| Compound | System | Functional | Remark | Log10 of the uptake rate on oxidised TiN over that on SiO2 (150 °C) | Log10 of the uptake rate on oxidised TiN over that on SiO2 (250 °C) | Log10 of the uptake rate on oxidised TiN over that on SiO2 (350 °C) |
|---|---|---|---|---|---|---|
| TiN(111) with a full O layer on the sites of the next N layer and one third of the O terminated by H, versus amorphous SiO2 (4.1 OH/nm²) | initial uptake of trichloro(cyclopentadienyl)hafnium with no inhibitor, P_prec = 10 Pa | transition-state theory on rev-vdW-DF2//r2SCAN+rVV10 (no better than guessing on published processes) | this method missed its lab check on sticking probabilities; first steps on ideal surfaces, not a film's selectivity; one patch of a glass that a learned potential made; the slab has a lower form; this approach missed its lab check on selectivity; uptake on SiO2 may be too low; uptake on oxidised TiN may be too low | -4.1 | -3.2 | -2.6 |